Q: What does r2SCAN give for rhombohedral Ta11CaN12(10-10) surface in No. 155?
A: The surface energy σ is 2.54 J/m².